Calculated properties

* In₂AsSe (P4/mmm): DFT-PBEsol mass density 6.85 g/cm3, signed distance to the hull of all other phases (positive above) 38 meV/atom, DOS(E_F) 0.23 per eV per atom
* Ag8Sn3GeTe4S8 (Fmm2), no spin: r2SCAN+rVV10 mass density 5.43 g/cm3, cohesive energy (E_coh) 3.33 eV/atom
* perovskite-type CeRh₃B: r2SCAN+rVV10 mass density 10.35 g/cm3, signed distance to the hull of all other phases (positive above) 3 meV/atom, cohesive energy (E_coh) 6.41 eV/atom, DOS(E_F) 0.75 per eV per atom
* NbBO₄ (I4₁/amd): DFT-r2SCAN mass density 5.23 g/cm3, signed distance to the hull of all other phases (positive above) -53 meV/atom, cohesive energy (E_coh) 6.80 eV/atom; vs experimental value: density = 5.27 g/cm³ (zircon type, X-ray density)
* Rb₃BiSe₃ (P2₁3): r2SCAN+rVV10 mass density 4.55 g/cm3, signed distance to the hull of all other phases (positive above) -55 meV/atom, cohesive energy (E_coh) 3.00 eV/atom
* Cu₂MgSiS₄ (I4̄2m): r2SCAN+rVV10 mass density 3.47 g/cm3, signed distance to the hull of all other phases (positive above) 9 meV/atom, cohesive energy (E_coh) 4.25 eV/atom; vs experimental value: Cu2MgSiS4 (phase not stated): density = 3.392 g/cm³ (X-ray density, orthorhombic)
* IrSi7O16 (C2): DFT-r2SCAN mass density 2.91 g/cm3, signed distance to the hull of all other phases (positive above) 124 meV/atom, cohesive energy (E_coh) 6.19 eV/atom
* MAB phase Mn₂AlB₂ (Cmmm): DFT-r2SCAN mass density 5.49 g/cm3, signed distance to the hull of all other phases (positive above) -12 meV/atom, cohesive energy (E_coh) 4.88 eV/atom, DOS(E_F) 0.36 per eV per atom
* Sc₅Hf₃N₈ (R3̄m): DFT-PBEsol mass density 8.08 g/cm3, signed distance to the hull of all other phases (positive above) -6 meV/atom, DOS(E_F) 0.20 per eV per atom
* hexagonal InGaO₃: DFT-r2SCAN mass density 6.69 g/cm3, signed distance to the hull of all other phases (positive above) -2 meV/atom, cohesive energy (E_coh) 4.69 eV/atom
* SrPd2Zn4 (Pnma): DFT-r2SCAN mass density 7.58 g/cm3, signed distance to the hull of all other phases (positive above) 58 meV/atom, cohesive energy (E_coh) 2.72 eV/atom, DOS(E_F) 0.37 per eV per atom
* FeSb2Se4 (R-3m): r2SCAN+rVV10 mass density 5.95 g/cm3, signed distance to the hull of all other phases (positive above) 73 meV/atom, cohesive energy (E_coh) 3.29 eV/atom
* AgZn2GaSe4 (I-42m): r2SCAN+rVV10 mass density 5.52 g/cm3, signed distance to the hull of all other phases (positive above) 9 meV/atom, cohesive energy (E_coh) 3.20 eV/atom
* NaInSi₂O₆ clinopyroxene: DFT-r2SCAN mass density 4.14 g/cm3, signed distance to the hull of all other phases (positive above) -22 meV/atom, cohesive energy (E_coh) 5.60 eV/atom; vs experimental value: density = 4.13 g/cm³ (pyroxene, calculated from X-ray cell)
* Ca(N₃)₂ (Fddd): r2SCAN+rVV10 mass density 2.29 g/cm3, signed distance to the hull of all other phases (positive above) 65 meV/atom, cohesive energy (E_coh) 4.69 eV/atom; vs experimental value: density = 2.2 g/cm³
* NiRh₃ (P6₃/mmc): OFR2 mass density 11.74 g/cm3, DOS(E_F) 1.12 per eV per atom
* Zr₈NbSi₇O₃₂ (I4̄): PBE0 mass density 5.31 g/cm3, signed distance to the hull of all other phases (positive above) 92 meV/atom
* Sr₁₇Cu₁₈AuP₁₈ (C2): DFT-r2SCAN mass density 5.05 g/cm3, signed distance to the hull of all other phases (positive above) 19 meV/atom, cohesive energy (E_coh) 3.95 eV/atom, DOS(E_F) 0.09 per eV per atom
* Pr₂CrN₃ (Immm): r2SCAN+rVV10 mass density 7.08 g/cm3, signed distance to the hull of all other phases (positive above) 68 meV/atom, DOS(E_F) 0.25 per eV per atom
* SrNiF₄ (Cmc2₁): DFT-r2SCAN mass density 4.61 g/cm3, signed distance to the hull of all other phases (positive above) 12 meV/atom, cohesive energy (E_coh) 4.90 eV/atom
* MnSb₂O₄ (P4₂/mbc): DFT-r2SCAN mass density 5.27 g/cm3, signed distance to the hull of all other phases (positive above) 9 meV/atom, cohesive energy (E_coh) 4.39 eV/atom; vs experimental value: density = 5.31 g/cm³ (Pb3O4 type, X-ray density)
* GdMg2Ir (Cmcm): DFT-r2SCAN mass density 7.64 g/cm3, signed distance to the hull of all other phases (positive above) 20 meV/atom, cohesive energy (E_coh) 4.13 eV/atom, DOS(E_F) 0.54 per eV per atom
* Li₆AuTl (R3̄m): r2SCAN+rVV10 mass density 5.56 g/cm3, signed distance to the hull of all other phases (positive above) 9 meV/atom, cohesive energy (E_coh) 2.28 eV/atom, DOS(E_F) 0.33 per eV per atom
* Ti₃TaIn₂C₂ (P3m1): r2SCAN+rVV10 mass density 8.03 g/cm3, signed distance to the hull of all other phases (positive above) 1 meV/atom, cohesive energy (E_coh) 6.23 eV/atom, DOS(E_F) 0.33 per eV per atom
* ZrCuAl2 (P4/mmm): DFT-r2SCAN mass density 5.34 g/cm3, cohesive energy (E_coh) 4.64 eV/atom, DOS(E_F) 0.356 per eV per atom
* CdZnTe₂ (I4̄2d): DFT-r2SCAN mass density 5.64 g/cm3, signed distance to the hull of all other phases (positive above) 4 meV/atom, cohesive energy (E_coh) 2.33 eV/atom
* Ag2ZnSiSe4 (I-4): DFT-r2SCAN mass density 5.38 g/cm3, signed distance to the hull of all other phases (positive above) 6 meV/atom, cohesive energy (E_coh) 3.22 eV/atom
* In₅P₃S₃ (Cm): r2SCAN+rVV10 mass density 4.44 g/cm3, signed distance to the hull of all other phases (positive above) 44 meV/atom, cohesive energy (E_coh) 3.51 eV/atom
* ZnBe₂S₃ (Cmc2₁): r2SCAN+rVV10 mass density 3.13 g/cm3, signed distance to the hull of all other phases (positive above) 12 meV/atom, cohesive energy (E_coh) 4.25 eV/atom
* La₄Sn₂O (I4/mmm): r2SCAN+rVV10 mass density 6.48 g/cm3, signed distance to the hull of all other phases (positive above) 40 meV/atom, cohesive energy (E_coh) 5.32 eV/atom, DOS(E_F) 0.49 per eV per atom
* c-Zr₃N₄ (I4̄3d): DFT-r2SCAN mass density 7.04 g/cm3, signed distance to the hull of all other phases (positive above) 61 meV/atom, cohesive energy (E_coh) 6.91 eV/atom; vs experimental value: density = 7.15 g/cm³ (cubic (c-Zr3N4))
* BaCaSb₄ (Pm): r2SCAN+rVV10 mass density 5.72 g/cm3, signed distance to the hull of all other phases (positive above) 20 meV/atom, cohesive energy (E_coh) 3.41 eV/atom, DOS(E_F) 0.05 per eV per atom